Computed values

At the HISS level, interstitial F near the interface of amorphous HfO2 on amorphous In3GaZn2O8 (0.6 Å into the amorphous HfO2 from interface 2, bonded to 1 Hf at charge +1, bonded to 2 Hf at charge -1) (remark: one site in one model; shallow levels aren't counted; includes a wider rearrangement of the stack) shows a stable charge state q at EF = EV (amorphous In3GaZn2O8) of 1 e and an equilibrium charge state at EF = EC in a-In3GaZn2O8 of -1 e.